Simulation summary

amorphous SiMgOx (Si:Mg = 69:31) by r2SCAN+rVV10 (remark: a learned potential made the glass) => harmonic heat capacity (100 K) 0.274 J/(g K), harmonic heat capacity (150 K) 0.438 J/(g K), harmonic heat capacity (200 K) 0.574 J/(g K), harmonic heat capacity (250 K) 0.686 J/(g K), harmonic heat capacity (300 K) 0.777 J/(g K), harmonic heat capacity (400 K) 0.912 J/(g K)
amorphous SiO (atomic ratio Si:O = 33.3:66.7), rhenium-on-silicon substitution, site average, EF = 0 at the VBM, chemical potentials from hcp Re and elemental Si by r²SCAN (remark: the same calculation in HSE06 failed its lab check; a learned potential made the glass) => formation energy (charge +2) 4.01 eV, formation energy (charge +1) 4.53 eV, formation energy (charge 0) 7.33 eV, formation energy (charge -1) 11.94 eV
amorphous Ta61Bi39 oxide by r2SCAN+rVV10 (remark: a learned potential made the glass; this method failed its lab check; its conductivities tend to be low) => Allen-Feldman thermal conductivity at 300 K 0.603 W/(m K), thermal diffusivity at 300 K 0.277 mm²/s
amorphous Si-Al-O-N (cation ratio Si:Al = 63:37, N/(N+O) = 0.19) by r2SCAN+rVV10 (remark: a learned potential made the glass) => mean Born charge (Al) 2.72 e, mean Born charge (N) -2.07 e, mean Born charge (O) -1.76 e, mean Born charge (Si) 3.20 e